DFT results

Q: What does DFT-r2SCAN give for an O vacancy with added SH near the interface of amorphous HfO2 on amorphous In2O3 (0.6 Å into the amorphous In2O3 from interface 1) (remark: one site in one model; shallow levels aren't counted; the passivant doesn't stay bonded at the defect; includes a wider rearrangement of the stack; its depth differs with its charge)?
A: The stable charge state q at E_F = E_V (amorphous In2O3) is 5 e.

Q: What does B3LYP-D4/C-PCM give for the attack of HF(aq) that breaks the Si–N bond of SiF3-NHSiH3 (a cluster representing silicon nitride) (extra explicit waters: 6, etchant: 1 M, mechanism: associative) (remark: this method missed its lab check; ωB97M-V's Si-N barriers are far below those from measured etch rates)?
A: The G(top) − G(bottom) at 25 °C for the two points that set the ωB97M-V barrier is 36.7 kJ/mol.

Task: estimate the DFT-r2SCAN result for a free-standing [100] NW (diameter 0.78 nm) of orthorhombic TiSi2 [No. 63] (12 atoms per unit cell, composition Ti4Si8) (remark: not checked against measurements; magnetic here, unlike the bulk, perhaps spuriously).
Answer: excess energy with respect to bulk at 0 K 0.955 eV/atom and energy relative to bulk, normalised to the nominal surface area (T = 0 K) 2.11 J m-2

Q: What does PBE0-D3(BJ)//ωB97X-D3(BJ) give for the gas-phase protolysis BCl3 + PH3 → BCl2PH2 + HCl (remark: the same calculation in ωB97M-V missed its lab check on activation energies)?
A: The Δ‡H at 298 K (singlet PES, referenced to separated reactants) is 107.7 kJ/mol.

Q: What does ωB97M-V/SMD//B3LYP-D4 with 12 explicit outer waters give for the [Cr(C6H4O2)2(H2O)2]⁻ anion in water (octahedral, quartet, ligand bound by 4 phenolic O; ligand, in any protonation state: catecholate)?
A: The summed IAO partial charge of the outer waters is -0.22 e.

Q: What does HISS give for Ti on C's site in C [Fd-3m] (net spin 0 μB at charge 0 and 1 μB at charge -1) (remark: such values missed their lab check)?
A: The lattice relaxation energy in charge state 0, starting from the relaxed structure of charge state -1 is 0.07 eV, the Huang–Rhys S of the final charge state 0 after a vertical transition at the geometry of charge state -1 is 2.1, the energy of the effective phonon mode at charge 0, 1D configuration coordinate for the 0/-1 transition is 34 meV, the lattice relaxation energy in charge state -1, starting from the relaxed structure of charge state 0 is 0.81 eV, the Huang–Rhys S of the final charge state -1 after a vertical transition at the geometry of charge state 0 is 25 and the energy of the effective phonon mode at charge -1, 1D configuration coordinate for the 0/-1 transition is 33 meV.

Q: What does DFT-PBEsol give for the band of the Rh-O stretch of O bonded to Mo and Rh (one mode per cell) at the reacting site after the step MoO2Cl* → MoO2* + Cl* (earlier: MoO2Cl2 dissociates at its bond to Cl) on pristine Rh(111) slab (simulation cell of 1.0 nm²) (remark: the product may have lower forms)?
A: The average interatomic distance in the bonds that stretch is 2.077 Å.

Task: estimate the rev-vdW-DF2 result for the reaction MoCp(CO)2(NO)* → MoCp(CO)(NO)* + CO* on Mo(321) precovered with 10.8 NH per nm² (1.67 nm² cell) (remark: the saddle has no imaginary mode on a rigid slab; an earlier saddle may be higher).
Answer: d(Mo–C) at the transition state for the bond being cleaved 3.27 Å, net QTAIM charge on the adsorbate in the transition state -2.66 e and change in forward activation energy on including zero-point energy -0.04 eV

Q: What does HISS give for a dangling bond of Si3≡Si• type near the Si(001)/HfO2 interface (0.7 Å into the Si from interface 2, the lower (001) face of Si against HfO2, total charge 0, reaction: Si-H + H2O → Si-OH + H2) (remark: one path at one site in one model; an end point may not be fully relaxed; more than one step, with one saddle converged; the path dips below its end; not checked against measurements)?
A: The barrier height for the reverse reaction is 1.62 eV.

Q: What does LAK on r2SCAN geometries give for an O atom (bonded to 1 Ga and 3 Zn; 2.76 Å from the defect) at interstitial H (charge -1; as a hydroxyl; nearest metals Zn at 2.3 Å, Zn at 2.3 Å, Ga at 2.4 Å, Zn at 2.4 Å and Zn at 2.6 Å) in a-Ga-Zn-O (cation ratio Ga:Zn = 1:5) (remark: such values missed their lab check; a learned potential made the glass; it may ionize in a larger cell; metals trap two of the electrons, and in HSE06 such forms are almost never as stable as charge +1)?
A: The nuclear quadrupole coupling constant C_Q of ¹⁷O is -2.08 MHz.

Task: estimate the DFT-r2SCAN result for a three-coordinated Si dangling-bond site (all three neighbours O) near the interface of SiO2 on a Si(001) substrate, interface model 3 (3.6 Å into the amorphous SiO2 from interface 2, total charge 0, reaction: Si• + H2S → Si-SH + H) (remark: one path at one site in one model; not checked against measurements).
Answer: energy barrier from the initial state to the transition state 0.14 eV, barrier height for the reverse reaction 0.07 eV and reaction energy 0.07 eV

Task: estimate the RPBE ΔSCF on r2SCAN+rVV10 geometries result for a C atom (in C11H10Co2O5; bonded to O and Co; C-O 1.14 Å, C-Co 1.72 Å) of the adsorbed product of the step CCTBA → CO* + C11H10Co2O5* (CCTBA dissociates at its Co-C bond) on pristine platinum (111) substrate (areal coverage of 0.94 per square nanometer) (remark: not checked against measurements; the program warned about the relaxation's electronic state; the product may have lower forms).
Answer: core-level C 1s binding-energy shift (relative to C bonded to O and Co in gaseous CCTBA, a mean over 6 such atoms, after adding the adsorbate-free surface's work function) -1.39 eV

Q: What does DFT-r2SCAN give for an O atom (bonded to 3 Ga; to 4 Ga without the defect; 3.06 Å from the defect) at interstitial H (charge -1; as a hydroxyl; nearest metals Ga at 2.3 Å, Ga at 2.5 Å, Ga at 2.6 Å, Zn at 2.7 Å and Ga at 2.9 Å) in a-Ga-Zn-O (cation ratio Ga:Zn = 5:1) (remark: such values missed their lab check; a learned potential made the glass; metals trap two of the electrons)?
A: The nuclear quadrupole coupling constant C_Q of ¹⁷O is -5.28 MHz and the quadrupole asymmetry parameter η is 0.69.

Q: What does r2SCAN ΔSCF on r2SCAN+rVV10 geometries give for an S atom (in C2H5S; bonded to C, and to Al of the surface) of reacted EtSH (split into C2H5S (on Al) and H (on O)) on clean amorphous Al2O3 surface (areal coverage of 0.90 per square nanometer) (remark: not checked against measurements; one small patch, and a learned potential made the glass; other products may be lower)?
A: The ΔE_B(S 2p3/2) relative to S bound to H and C in C₂H₅SH(g) is -2.19 eV, the initial-state part of the S 2p3/2 shift (relative to S bonded to H and C in gaseous EtSH) is -0.82 eV and the final-state (screening) part of the S 2p3/2 shift (relative to S bonded to H and C in gaseous EtSH) is -1.37 eV.

Task: estimate the ωB97M-V//r2SCAN+rVV10 result for the reaction O-H* + O-SiCl3* → (O)2SiCl2* + HCl (later ligand exchange; following O-H* + SiCl4 → O-SiCl3* + HCl; the grafted Si is bonded to one O of the surface) on α-cristobalite SiO2(101) with 4.9 single silanols per nm² (1.63 nm² cell) (remark: r2SCAN+rVV10 missed its lab check on barriers).
Answer: activation energy 1.52 eV and reverse barrier from the adsorbed products 1.56 eV

Q: What does DFT-r2SCAN give for an O atom (bonded to 2 In and 1 Zn; 3.09 Å from the defect) at an O vacancy (charge 0; the missing O was bonded to 1 In and 2 Ga; nearest metals Ga at 1.7 Å, Ga at 1.8 Å, In at 2.6 Å, In at 3.2 Å and Zn at 3.5 Å) in amorphous 2:3:1 indium-gallium-zinc oxide (remark: such values missed their lab check; a learned potential made the glass)?
A: The nuclear quadrupole coupling constant C_Q of ¹⁷O is 3.18 MHz and the quadrupole asymmetry parameter η is 0.51.

Q: What does PBEsol on r2SCAN geometries give for a-SiO2 with one OH per six Si and one extra Ir atom (0 charge state, average over supercells) (remark: not checked against measurements; the glass is a bond-switching model; a lower path may be missing)?
A: The migration energy barrier to a distance of 10 Å, referenced to the lowest site is 2.59 eV.

Q: What does HISS give for interstitial H in amorphous In-Hf-Zn oxide (In:Hf:Zn = 3:1:2) (remark: a learned potential made the glass; not checked against measurements)?
A: The inter-sample SD of the (+1/-1) defect transition level from each charge state's minimum-energy site (non-hydride configurations excluded at q = -1) is 0.16 eV.

Q: What does r2SCAN with half a core hole give for an O atom (neighbours In at 2.12 Å (which has 6 O), In at 2.15 Å (5 O), In at 2.16 Å (6 O), In at 2.22 Å (6 O)) in a-In-Zn-O (cation ratio In:Zn = 5:1) (undefected host, quenched structure no. 1, broadening width 1 eV, energies corrected to reproduce the experimental peak in ZnO) (remark: not checked against measurements; a learned potential made the glass)?
A: The cross section at the 1st of 2 maxima in the O K-edge NEXAFS spectrum is 1.13 Mb and the O K-edge XAS intensity at the top of peak 2 of 2 (as a cross section) is 1.15 Mb.

Task: estimate the DFT-HSE06 result for gallium on the hafnium site near the interface of a-HfO2 on a-InGa3Zn2O8 (site in the amorphous HfO2 film, 1.9 Å off interface 1, CN = 6 (O)) (remark: one site in one model; a metastable level; this method missed its lab check).
Answer: E(0/-1) − E_V, with E_V of amorphous InGa3Zn2O8 1.53 eV, trap depth below the conduction band of amorphous InGa3Zn2O8, 0/-1 transition 1.33 eV, E(0/-1) − E_V, with E_V of amorphous HfO2 0.98 eV and trap depth below the conduction band of amorphous HfO2, 0/-1 transition 4.57 eV

Task: estimate the r2SCAN+rVV10 result for the band of the skeletal bend at CH bonded to two C and Ru (mixed with the skeletal bend at Ru bonded to two C and 9 Ru; bend of CH bonded to two C and Ru; the higher in wavenumber of 2 such; one mode per cell) at the reacting site before the step C5H5* → C5H4* + H* (earlier: Cp is adsorbed alone) on pristine Ru(0001) slab (simulation cell of 1.0 nm²) (remark: not checked against measurements).
Answer: IR intensity per cell with the field normal to the surface 0.0 km/mol

Task: estimate the HSE06 on r2SCAN+rVV10 geometries result for the rock-salt phase of Al0.67Sc0.33N containing 4.17 at.% Si (cation basis) and 4.17 at.% C (anion basis) (relaxed lattice parameters and positions (zero stress), one Al30Sc16Si2C2N46 SQS, no configurational averaging) (remark: this method missed its lab check).
Answer: calculated E_g (counting any defect levels) 2.35 eV

Q: What does r2SCAN on HSE06 geometries give for the Li-S pair (Li_Ga–S_O) in β-Ga2O3 (charge +1, spin 1/2, on the Ga site with 4 O at a mean 1.84 Å and the O site with 3 Ga at a mean 1.91 Å, about C1 symmetry, nucleus: O with 1 S at 1.59 Å, 1 Ga at 1.94 Å and 1 Li at 1.94 Å, 1.59 Å from the atom with the most spin) (remark: this charge is never the stable one)?
A: The ¹⁷O quadrupole coupling constant is -10.1 MHz and the integrated spin magnetization in the atom's Voronoi volume is 0.139 electrons.

Task: estimate the r2SCAN with half a core hole result for an O atom (neighbours Ga at 1.81 Å (which has 4 O), Ga at 1.82 Å (4 O)) in a-In-Ga-O (cation ratio In:Ga = 1:5) (undefected host, quenched structure no. 8, broadening width 1 eV, energies corrected to reproduce the experimental peak in ZnO) (remark: such values missed their lab check; a learned potential made the glass).
Answer: oxygen K-edge photoabsorption onset (defined by σ reaching 0.25 Mb) 532.02 eV, center of mass of the O K-edge XAS spectrum between 528 and 548 eV 539.28 eV, energy of the 1st of 4 peaks in the oxygen K-edge X-ray absorption spectrum 534.2 eV, photon energy of O K-edge absorption peak 2 of 4 536.3 eV, O K-edge XAS peak energy E_peak (3rd of 4) 541.0 eV and position of the 4th of 4 absorption peaks at the O K edge 544.2 eV

Q: What does r2SCAN+rVV10 give for the etch step (*GeH)(*Si)2Si(OH) + H2O(g) → (*GeH)(*Si)Si(OH)2 + *SiH (H2O breaking the Si-Si back bond) on H-terminated Si0.5Ge0.5(100)-(2×1) with one H per dimer atom (scission of the 2.36 Å bond at the Si center initially coordinated by one O (1.66 Å), two Si (2.35, 2.36 Å) and one Ge (2.47 Å), 1.22 nm² cell) (remark: one random arrangement of the alloy)?
A: The r(Si–O) (newly formed bond, product) is 1.65 Å and the r(Si–H) (newly formed bond, product) is 1.49 Å.

Q: What does r2SCAN+rVV10 give for layered hexagonal (held flat) AlN with Mg on 16.7% of the cation sites and Zr on 16.7% of the cation sites (clamped to the wurtzite phase's (0001) plane at +1% biaxial strain, one quasi-random Al32Mg8Zr8N48 cell)?
A: The effective CN of Al is 3.7, the mean Al bond length is 1.875 Å, the effective CN of Mg is 4.2, the mean Mg bond length is 2.026 Å, the effective CN of Zr is 4.4 and the mean Zr bond length is 2.057 Å.

Q: What does PBEsol on r2SCAN geometries give for Au migration by the vacancy mechanism in RuSi [Pm-3m] (on Si's site, paired with a vacancy of Si) (remark: not checked against measurements; may not be converged with the cell's size)?
A: The binding energy of the solute–vacancy pair (positive values mean binding) is -0.12 eV.

Task: estimate the HSE06 on r2SCAN+rVV10 geometries result for Sr,Ta-codoped polar orthorhombic HfO2 (Pca2₁) with 6.25% Sr and 12.5% Ta on the cation sites (relaxed lattice parameters and positions (zero stress), one Hf26Ta4Sr2O64 SQS, no configurational averaging) (remark: not checked against measurements).
Answer: calculated E_g (counting any defect levels) 5.20 eV

Q: What does LC-ωPBE-D3(BJ)/SMD//B3LYP-D4 give for the aqueous oxidation of the Si-Si bond of SiH3-SiH3 (a cluster model of silicon) by HO2⁻ (no further explicit waters, etchant at 1 mol/L, an alternative to the lowest path found, multistep oxidation) (remark: this method missed its lab check; with so few waters the barrier may be far off)?
A: The Gibbs energy of activation at 25 °C taken as the largest increase from the reactants or any preceding minimum is 51.1 kJ/mol.

Task: estimate the DD-PBE0 on HSE06 geometries result for Au on Si's site in 4H-SiC [P63mc] (4H polytype, charge -1, spin 1, on the hexagonal site of Si, about Cs symmetry) (remark: the ground state is unsure).
Answer: total gold spin population 0.45 electrons, total carbon spin population 1.35 electrons and total silicon spin population 0.20 electrons

Q: What does PBEsol on HSE06 geometries give for Cu at a substitutional site (Cu_Ge) in diamond-cubic Ge [No. 227] (at the measured lattice, charge 0, spin 1/2, about Cs symmetry, nucleus: Ge with 4 Ge at 2.45 to 2.46 Å, 3.99 Å from the atom with the most spin, mean of 2 alike) (remark: probably depends on the cell's size; sensitive to the k-mesh; rough, as it's sensitive to the k-mesh; the isotropic part lacks core polarization)?
A: The isotropic ⁷³Ge hyperfine constant is -5.19 MHz and the uniaxial part (A∥ − A_iso)/2 of the Ge-73 hyperfine tensor is -1.90 MHz.

Q: What does r2SCAN with HSE06 band edges give for Ni on Si's site in HfSiO4 [I41/amd] (remark: less sure for a partly filled d or f shell; a lower state may be missing; an unsure finite-size correction; the carriers may be the host's own; a charge may not be stable; the host's gap may be too narrow; this method missed its lab check)?
A: The E(-3/-4) - E_VBM is 6.82 eV and the E_CBM - E(-3/-4) is 0.42 eV.